{"formula": "cesium hexafluoroarsenate (CsAsF6)", "sg": "No. 148", "xc": "HSE06", "theoretical energy gap [eV]": 8.41}
{"formula": "Ti6PdGaN2", "sg": "No. 225", "case": "(111) slab", "xc": "r2SCAN", "surface formation energy [J/m²]": 2.32}
{"formula": "MnP-type rhodium monoarsenide", "xc": "r2SCAN", "formation energy per atom [eV/atom]": -0.53}
{"formula": "Zr3Zn3N", "sg": "No. 227", "case": "Al_i", "xc": "r2SCAN", "difference in total cell magnetic moment (with minus without one interstitial Al atom) [Bohr magnetons]": 0.00}
{"formula": "Zr4ZnSi", "sg": "P4/mcc", "xc": "r2SCAN", "formation energy per atom [eV/atom]": -0.50}
{"formula": "Sc2MgN", "sg": "No. 194", "xc": "LDA", "formation energy per atom [eV/atom]": -1.16}
{"formula": "Rh5Si3", "sg": "Pbam", "case": "(041) surface", "xc": "r2SCAN", "r²SCAN adsorption energy E_ads of molecularly adsorbed H2O [eV]": -0.65}
{"formula": "beta-InSe", "sg": "P63/mmc", "xc": "r2SCAN+rVV10", "theoretical monolayer E_g,dir − E_g [eV]": 0.07, "IP of the freestanding monolayer [eV]": 6.27, "ΔE_vac across an isolated layer [eV]": 0.00, "theoretical band gap increase from bulk to freestanding monolayer [eV]": 1.21, "2D magnetization M_2D of a freestanding layer [μB per nm²]": 0}
{"formula": "TaReSi", "sg": "No. 62", "xc": "r2SCAN", "bulk modulus B_0 [GPa]": 251}
{"formula": "Ca3Au3In", "sg": "Pnma", "case": "(201) surface", "xc": "r2SCAN", "surface formation energy [J/m²]": 0.82}
{"formula": "CrIrO4", "sg": "No. 65", "xc": "r2SCAN+U", "ρ [g/cm3]": 8.35, "E_compound − E_competing phases [meV per atom]": -4, "density of states at the Fermi level [per eV per atom]": 0.36}
{"formula": "Ba8AuSb5", "sg": "No. 82", "xc": "r2SCAN+rVV10", "shear modulus [GPa]": 17, "Young's modulus E [GPa]": 43}
{"formula": "Sr2Mn2O5", "sg": "Pbam", "xc": "r2SCAN+U", "shear modulus [GPa]": 81, "Young's modulus E [GPa]": 199}
{"formula": "LaAg(CO3)2", "sg": "No. 26", "xc": "r2SCAN+rVV10", "bulk modulus B_0 [GPa]": 84}
{"formula": "MoSe2", "sg": "P63/mmc", "case": "neutral Se vacancy", "xc": "HSE06+D3", "change in total supercell magnetisation on introducing a vacancy [Bohr magnetons]": 0.00}
{"formula": "HgBe2Se3", "sg": "No. 43", "xc": "HSE06", "theoretical energy gap [eV]": 2.55}